Computed values

PET-OMAD-S (machine-learned potential) gives WNbSi4 [Cmmm, no. 65] a formation energy of -0.50 eV per atom. PBE+D3 predicts that La5N4Sb [C2/m, no. 12] has a formation energy of -1.24 eV per atom. PET-MAD-S 1.6 (machine-learned potential) predicts that TaP [I41md] has a formation energy of -1.01 eV per atom. SCAN predicts that CdSnAs2 [Aem2, no. 39] (remark: doubtful: it includes the strain energy of another functional's geometry) has a formation energy of -0.12 eV per atom. When CdSnAs2 (I-42d) is measured, the formation enthalpy is -60.7 kJ/mol. LDA gives Ti3SiC4 [P-43m, no. 215] a formation energy of -0.03 eV per atom. PBEsol predicts that a nanosheet of ordered TiSeTe0.25S0.75 has a formation energy of -1.14 eV per atom. PBE+D4 gives InGaO3 [Cm] a formation energy of -1.55 eV per atom. PBE+U predicts that KNiSiO4 [P63] has a formation energy of -2.16 eV per atom.